Computed values

YbMgS2 (R-3m) was studied in r²SCAN, where its cell volume per atom equals 19.8 Å³ per atom.
RbTi2O2F5 (Pmmm) was studied in r²SCAN, where its enthalpy of formation equals -3.42 eV atom⁻¹.
Within r²SCAN, Ga3HfN4 (P3m1) is found to have a cell volume per atom of 11.8 Å³ per atom.
Within r²SCAN+D4, AuSiSb (Cc) is found to have an enthalpy of formation of -0.04 eV atom⁻¹.
Na2CaGeO4 (P213) was studied in r²SCAN, of the electrons alone, at long wavelengths, where its optical refractive index equals 1.682 and its Δn equals 0.000.
Zn(IO3)2 (P3) was studied in r²SCAN+rVV10, where its cell volume per atom equals 13.8 Å³ per atom.
Within r²SCAN, ScMg3 (Fm-3m) is found to have a cell volume per atom of 22.4 Å³ per atom.
Within r²SCAN, BiHg2Cl5 (Pmc21) is found to have a cell volume per atom of 32.3 Å³ per atom.
Within HSE06, BiTaO4 (P2/c) is found to have an enthalpy of formation of -2.23 eV atom⁻¹.
Within r²SCAN, Ga2S3 (Imm2) is found to have an enthalpy of formation of -0.81 eV atom⁻¹. As measured, Ga2S3 (Cc) has a formation enthalpy of -122.8 kcal/mol (298 K).
Na3VO4 (P21) was studied in r²SCAN, where its cell volume per atom equals 13.7 Å³ per atom.
Ba2LuCuO4 (P4/mmm) was studied in r²SCAN, where its cell volume per atom equals 18.4 Å³ per atom.